According to LAK on r²SCAN geometries, the nearest metal to an H on metal at interstitial H (charge -1) in amorphous 3:1:2 indium-gallium-zinc oxide (remark: such values missed their lab check; a learned potential made the glass; some sites aren't minima in HSE06; some sites include a lasting rearrangement of the glass; most sites probably have a lower form) has a size of the quadrupole coupling C_Q of ⁷¹Ga (mean over 5 sites where that is Ga) of 17.5 MHz, a size of the quadrupole coupling C_Q of ⁷¹Ga (lowest of 5 sites where that is Ga) of 7.8 MHz, a size of the quadrupole coupling C_Q of ⁷¹Ga (highest of 5 sites where that is Ga) of 27.8 MHz and a scatter (1σ) of the size of the quadrupole coupling C_Q of ⁷¹Ga (over 5 sites where that is Ga) of 7.8 MHz. At the HSE06 on r²SCAN geometries level, an O atom (bonded to 3 In; 2.28 Å from the defect) at an O vacancy (charge +2; the missing O was bonded to 3 In; nearest metals In at 1.9 Å, In at 2.1 Å, In at 3.0 Å, In at 3.6 Å and In at 3.7 Å) in In-Zn-O in the amorphous phase (In:Zn at. ratio 5:1) (remark: such values missed their lab check; a learned potential made the glass; includes a lasting rearrangement of the glass) shows a quadrupole coupling C_Q of ¹⁷O of 5.94 MHz. According to G0W0@ωB97X-D3(BJ)//ωB97X-D3(BJ), gaseous CoF4 (name: cobalt tetrafluoride) (remark: not checked against measurements) has a binding energy of occupied level 7 (counted from the highest, with levels of like energy grouped) of 17.1 eV, a binding energy of occupied level 8 (counted from the highest, with levels of like energy grouped) of 17.2 eV, a binding energy of occupied level 9 (counted from the highest, with levels of like energy grouped) of 18.5 eV, a binding energy of occupied level 10 (counted from the highest, with levels of like energy grouped) of 20.6 eV, a binding energy of occupied level 11 (counted from the highest, with levels of like energy grouped) of 36.5 eV and a binding energy of occupied level 12 (counted from the highest, with levels of like energy grouped) of 37.6 eV. According to r²SCAN ΔSCF on r²SCAN+rVV10 geometries, a C atom (bonded to 2 O, and to O of the surface) of intact adsorbed CO2 on hydroxylated (0001) slab of wurtzite ZnO (bridging OH: 5.6 nm⁻²) (coverage 0.92 per nm²) (remark: the slab has an unscreened polarization field; the slab's own field lowers the top's lines by roughly 0.2 eV against the substrate's; a bond of the surface opens; less sure, as electrons probably drifted into a level that the hole pulls down) has a core-level C 1s binding energy (from the vacuum level of the adsorbate-free surface, calibrated to one measured line) of 292.10 eV. At the B3LYP-D4/C-PCM level, the fourth transition state in the aqueous cleavage of the Si-O bond of SiF3-OZr(OH)3 (a cluster model of a silicate of Zr) by HF (3 further explicit waters, etchant at 1 mol/L, associative path; at this point: H transfer) shows a Si-O distance (bond to the leaving group) of 1.821 Å and a magnitude of the imaginary frequency of 528 cm-1. At the level of a mean-field microkinetic model on r²SCAN+rVV10//rev-vdW-DF2 (worse than guessing on published processes), thermal ALD of Co on Co(0001) from Co(CH2CHCH2)(CO)3, then CH3OH (doses: 10 Pa for 2 s then 100 Pa for 10 s, with 5 s purges) (remark: this model missed its lab check; the model has no sink for the precursor's carbon, so any that stays limits growth; saturation is unsure, as dense layers rebuild the surface; unlimited, CVD-like growth from an endless supply of gas, with solid C favoured) shows a net Co growth per cycle (200 °C) of 0.17 atoms/nm². At the hybrid DFT (HSE06) level, Si on As's site next to a vacancy of B in cubic BAs (F-43m) (in its lowest form at each charge) (remark: not checked against measurements) shows a relaxation volume (charge 0) of -1.9 Å³, a slope of the formation energy with tensile biaxial strain in the (001) plane (charge 0) of 26 meV/%, a slope of the formation energy with tensile strain under uniaxial stress along [110] (charge 0, minimum over orientations) of -5 meV/% and a slope of the formation energy with tensile strain under uniaxial stress along [110] (charge 0, maximum over orientations) of 30 meV/%. According to r²SCAN on HSE06 geometries, Mn on Al's site in wurtzite AlN (P63mc) (charge -1, spin 5/2, about C3v symmetry, nucleus: Al with 4 N at 1.84 to 1.91 Å, 3.08 Å from the atom with the most spin, mean of 3 alike) (remark: the isotropic part lacks core polarization) has an isotropic ²⁷Al hyperfine coupling a of 2.12 MHz and an axial ²⁷Al hyperfine coupling b (A∥ = a + 2b) of 0.58 MHz. According to DFT (PBEsol), C diffusion along the Σ27 (115)[1-10] symmetric tilt grain boundary in fcc Cu (remark: the same calculation in r2SCAN missed its lab check) has a segregation energy from its most stable site in bulk Cu (negative if bound) of -0.58 eV. At the harmonic transition-state theory on optB88-vdW//rev-vdW-DF2 level, the reaction Ir(acac)3* + H* → Ir(acac)2* + Hacac* on Ir(211) precovered with 5.5 H per nm² (1.82 nm² cell, Hacac: acetylacetone (enol), acac: acetylacetonate) (remark: the same calculation in rev-vdW-DF2 missed its lab check on clean surfaces' barriers; the barrier may be too high, as the path starts above the reactants' lowest state; the path may rise further; only an estimate, as no saddle converged; may be too fast, as any rise to the separated fragments isn't counted) shows a log10 of the forward rate constant in s⁻¹ (200 °C, per site at unit coverages) of -12.6, a log10 of the forward rate constant in s⁻¹ (300 °C, per site at unit coverages) of -8.4 and a log10 of the forward rate constant in s⁻¹ (400 °C, per site at unit coverages) of -5.4. At the r²SCAN on HSE06 geometries level, the Au interstitial in wurtzite GaN (charge +2, spin 1/2, about Cs symmetry, nucleus: Ga with 4 N at 1.89 to 1.93 Å, 1.89 Å from the atom with the most spin, mean of 2 alike) (remark: the isotropic part lacks core polarization; in a test radical the isotropic part was over 25% off the all-electron value) shows an isotropic ⁶⁹Ga hyperfine coupling a of -78.4 MHz and an axial ⁶⁹Ga hyperfine coupling b (A∥ = a + 2b) of 1.27 MHz. According to TASK, Ga on As's site near the interface of Al2O3 on cation-terminated In0.5Ga0.5As(001) (4.7 Å into the In0.5Ga0.5As from interface 2, the lower cation-terminated (001) face of In0.5Ga0.5As against Al2O3, at a site bonded to 2 Ga + 2 In) (remark: one site in one model; the same calculation in HSE06 missed its lab check) has a transition level above valence band of In0.5Ga0.5As (-1/-2) of 0.66 eV. At the r²SCAN+rVV10 level, an F atom (bonded to 3 La of the surface) of reacted F2 (split into 2 × F (on La)) on hydroxylated hexagonal La₂O₃(0001) (10.0 OH/nm²) (coverage 0.83 per nm²) (remark: one of several forms of this termination; the surface is metastable, as it has a lower form; other products may be lower) shows a shortest bond length F-La (to the surface) of 2.44 Å, a longest bond length F-La (to the surface) of 2.67 Å and a height above the adsorbate-free surface's top heavy atom of -0.7 Å. According to HSE06-D3(BJ) on r²SCAN+rVV10 geometries, ZrSSe on HfSe₂ with the S plane at the interface (S-Zr-Se upward), midway between AbC AbC and AbC BcA stacking (sites lettered from the bottom, anions in capitals, strained to a common lattice) (remark: not checked against measurements; sensitive to the layer spacing, which this method didn't relax) has an energy relative to AbC AbC stacking of 39.89 meV per unit cell. At the r²SCAN+rVV10 level, a short-circuited capacitor of tetragonal P4mm PbTiO₃(001) with Ru-terminated RuAl(001) electrodes (16 cation planes thick, ending in TiO2 below and PbO above, CsCl-type RuAl strained to fit the film, abrupt single-domain model, polarized away from the top interface, planes counted from the interface that the polarization points away from) (remark: not checked against measurements; the electrode is strained by up to 8.0%) shows an out-of-plane polar cation-anion offset in cation plane 1 of 0.47 Å, an out-of-plane polar cation-anion offset in cation plane 2 of 0.31 Å, an out-of-plane polar cation-anion offset in cation plane 3 of 0.42 Å, an out-of-plane polar cation-anion offset in cation plane 4 of 0.31 Å, an out-of-plane polar cation-anion offset in cation plane 5 of 0.41 Å and an out-of-plane polar cation-anion offset in cation plane 6 of 0.31 Å. According to HSE06 on r²SCAN geometries, a Ga atom (bonded to 4 O; 2.85 Å from the defect) at interstitial H (charge -1; as a hydroxyl; nearest metals In at 2.6 Å, Ga at 2.6 Å, In at 2.6 Å, In at 2.6 Å and Ga at 2.9 Å) in amorphous In-Ga-Zn oxide (In:Ga:Zn = 3:2:1) (remark: such values missed their lab check; a learned potential made the glass; it may ionize in a larger cell; metals trap two of the electrons, and in HSE06 such forms are almost never as stable as charge +1; the sign means little, as η is near 1) has a quadrupole coupling C_Q of ⁷¹Ga of 19.5 MHz. At the r²SCAN on HSE06 geometries level, a complex of a substitutional P impurity at the Si site and a substitutional F impurity at the O site in zircon (ZrSiO₄) (charge -1, spin 1/2, about C1 symmetry, nucleus: Zr with 7 O at 2.14 to 2.33 Å and 1 F at 2.18 Å, with the most spin) (remark: hardly checked against measurements for such a metal; this charge is never the stable one; much of the isotropic part may be the PAW potential's error; the isotropic part is numerically unsure by about 3 MHz; the orbital term is left out, and may be large; the isotropic part lacks core polarization; in a test radical the isotropic part was over 25% off the all-electron value) shows an isotropic ⁹¹Zr hyperfine coupling a of 59.8 MHz. According to transition-state theory with Eckart tunneling on ωB97M-V//ωB97X-D3(BJ), the gas-phase protolysis Rh(C2H4)2Cp + CH3C(O)OH → Rh(CH3C(O)O)(C2H4)2 + CpH (remark: this method missed its lab check on rates; part of the path wasn't followed, so the barrier may be higher) has a log10 of the rate constant in cm³ molecule⁻¹ s⁻¹ (100 °C, high-pressure limit) of -31.1, a log10 of the rate constant in cm³ molecule⁻¹ s⁻¹ (200 °C, high-pressure limit) of -27.9, a log10 of the rate constant in cm³ molecule⁻¹ s⁻¹ (300 °C, high-pressure limit) of -25.8 and a log10 of the rate constant in cm³ molecule⁻¹ s⁻¹ (400 °C, high-pressure limit) of -24.3. According to RPBE//rev-vdW-DF2, the reaction Zr(CH3)2Cp2* → Zr(CH3)2(Cp)* + (Cp)* on Si-terminated ZrSi2(021) (axes c < a < b) (remark: this method puts whole depositions too far uphill) has a reaction energy (each species adsorbed separately) of 0.25 eV. According to r²SCAN on r²SCAN+rVV10 geometries, a Si atom (bonded to 4 Cl, and to Ta of the surface) of intact adsorbed SiCl4 on distorted, bare (100) slab of cubic TaN (coverage 0.65 per nm²) (remark: the thin slab distorts; the surface is metastable, as it has a lower form; partly dissociated, with a bond stretched by over 18%; at best metastable, as a reacted form is lower) has a Bader charge of Si (ground state) of 1.51 e, a Bader charge of Si (with the core hole, counting its charge) of 0.88 e and an adsorbate's gain of Bader electrons with the core hole (which overstates the charge transfer) of 1.01. According to HSE06 ΔSCF on r²SCAN+rVV10 geometries, a surface O atom (bonded to Zr, and to Ti of the adsorbate; 0.8 Å above the adsorbate-free surface's top heavy atom) beside the adsorbed product of the step O-H* + TiCl4 → O-TiCl3* + HCl on (1̄11)-oriented monoclinic ZrO₂ after surface hydroxylation (4.5 × 10¹⁴ OH/cm² in bridging sites) (coverage 0.75 per nm²) (remark: its lab check passed, but had no case like this; the product may have lower forms) has a core-level O 1s binding energy (from the vacuum level of the adsorbate-free surface, calibrated to one measured line) of 534.92 eV and a core-level O 1s binding-energy shift (relative to the substrate's own line) of 0.28 eV. At the TASK level, interstitial O near the interface of SiO₂ on Si₀.₇₅Ge₀.₂₅(110) strained to Si (0.3 Å into the Si0.75Ge0.25 from interface 1, bonded to 2 Si at charge 0, bonded to 2 Si at charge -2) (remark: one site in one model; one charge is only metastable; its rebonding leaves an atom further out short of a bond; the same calculation in HSE06 missed its lab check) shows a transition level above valence band of Si0.75Ge0.25 (0/-1) of 4.12 eV and a transition level above valence band of Si0.75Ge0.25 (-1/-2) of 0.84 eV. At the HSE06-D3(BJ)//r²SCAN+rVV10 level, the reaction O-H* + O-Ta(NtBu)(NEt2)2* → (O)2Ta(NtBu)(NEt2)* + HNEt2 (later ligand exchange; following O-H* + Ta(NtBu)(NEt2)3 → O-Ta(NtBu)(NEt2)2* + HNEt2; the grafted Ta is bonded to one O and two OH of the surface) on hydroxylated α-Al2O3(0001), with 15.3 bridging OH per nm² (1.37 nm² cell) shows a lowest unoccupied level of the slab (after the step, with any gaseous product gone, relative to vacuum) of -1.04 eV. According to r²SCAN with half a core hole, an O atom (neighbours Ga at 1.93 Å (which has 4 O), In at 2.16 Å (6 O), In at 2.18 Å (5 O), In at 2.41 Å (6 O)) in amorphous 2:3:1 indium-gallium-zinc oxide (defect-free, quenched sample 2, 1 eV broadening, energy scale calibrated to ZnO's measured peak) (remark: such values missed their lab check; a learned potential made the glass) has an onset of the O K-edge absorption (where the cross-section reaches 0.25 Mb) of 531.68 eV, a centroid of the O K-edge absorption (over 528 to 548 eV) of 538.80 eV, a peak energy of the O K-edge absorption (1st of 2 peaks) of 533.6 eV and a peak energy of the O K-edge absorption (2nd of 2 peaks) of 538.2 eV. At the hybrid DFT (HSE06) level, C on O's site next to Zr on Si's site in α-quartz SiO2 (P3221) (charge +1, spin 1/2, about C1 symmetry, nucleus: O with 2 Si at 1.60 to 1.62 Å, 2.88 Å from the atom with the most spin) (remark: a lower, rearranged state exists) shows a principal ¹⁷O hyperfine value (smallest in size) of -2.73 MHz, a principal ¹⁷O hyperfine value (middle in size) of -2.92 MHz, a principal ¹⁷O hyperfine value (largest in size) of -13.6 MHz and a core-polarization part of the isotropic ¹⁷O hyperfine coupling of 2.67 MHz. According to r²SCAN on r²SCAN+rVV10 geometries, a Mo atom (bonded to 2 O and 2 Cl, and to P of the surface) of intact adsorbed MoO2Cl2 on clean InP(110) (coverage 0.68 per nm²) has a Bader charge of Mo (ground state) of 2.31 e. At the hybrid DFT (HSE06) level, H_i near the nitrided SiO₂/4H-SiC(112̄0) interface (2.1 Å into the amorphous SiO2 from interface 1, bonded to 1 N at charge +1, bonded to 1 Si at charge -1) (remark: one site in one model; its depth differs with its charge; this method missed its lab check; includes rebonding) shows a mass-weighted displacement ΔQ between the charge states (+1/-1) of 7.1 amu^½ Å. At the optB86b-vdW level, a parallel bilayer of GaSe in AbbA AbbA stacking (under a vertical pressure of 8 GPa, sites lettered from the bottom, anions in capitals) (remark: not checked against measurements; sensitive to the choice of valence shells) shows an energy (enthalpy) relative to AbbA BccB stacking of 469.01 meV per unit cell and an interlayer spacing between the facing atomic planes of 3.209 Å. At the DFT (r2SCAN) level, an ordered alloy with silver at a site fraction x = 1/16 on the ruthenium sublattice of Ru (#194) (neutral Ru15Ag cell of symmetry P-6m2, in tension along [0001], other stresses relaxed) (remark: run without spin, though a magnetic state lies lower at the highest stress) shows a volume change (at 1% tensile strain) of 0.5 %, a volume change (at 2.5% tensile strain) of 1.3 %, a volume change (at 5% tensile strain) of 2.8 %, a volume change (at 7.5% tensile strain) of 4.3 %, a volume change (at 8.8% tensile strain) of 5.1 % and a volume change (at 10% tensile strain) of 5.8 %. At the transition-state theory on RPBE level, a single Ag adatom at a close-packed step of Ni(100) (remark: the same calculation in r2SCAN+rVV10 missed its lab check on barriers) shows a rate per path of hopping along the step's foot (25 °C) of 3.5e+09 s⁻¹, a rate per path of hopping along the step's foot (100 °C) of 1.2e+10 s⁻¹ and a rate per path of hopping along the step's foot (250 °C) of 5.3e+10 s⁻¹. According to G0W0@ωB97X-D3(BJ)//ωB97X-D3(BJ), gaseous BMe2(OCH2CF3) (name: dimethyl(2,2,2-trifluoroethoxy)borane) (remark: not checked against measurements) has a binding energy of occupied level 17 (counted from the highest, with levels of like energy grouped) of 20.4 eV, a binding energy of occupied level 18 (counted from the highest, with levels of like energy grouped) of 22.4 eV, a binding energy of occupied level 19 (counted from the highest, with levels of like energy grouped) of 22.6 eV, a binding energy of occupied level 20 (counted from the highest, with levels of like energy grouped) of 23.2 eV, a binding energy of occupied level 21 (counted from the highest, with levels of like energy grouped) of 25.3 eV and a binding energy of occupied level 22 (counted from the highest, with levels of like energy grouped) of 32.5 eV. According to PBE0-D3(BJ)//ωB97X-D3(BJ), the vapor-phase ligand metathesis of Zr(CH₃)F₃ with Al(CH₃)₃ giving Zr(CH₃)₂F₂ and Al(CH₃)₂F (remark: not checked against measurements) has a reaction enthalpy at 298 K of 27.6 kJ/mol.